Calculated properties

| Formula | System | Functional | Result |
|---|---|---|---|
| gaseous SbFBr2⁻ | doublet, anion of: dibromofluoroantimony | ωB97X-D3(BJ) | antimony–fluorine distance 1.930 Å; distance from the antimony centre to a ligand bromine atom 2.724 Å; Br–Sb–Br valence angle 174 degrees; θ(Br–Sb–F) 87 degrees |
| gaseous SbF2 | name: antimony difluoride | ωB97X-D3(BJ) | distance from the antimony centre to a ligand fluorine atom 1.906 Å; F–Sb–F valence angle 95 degrees |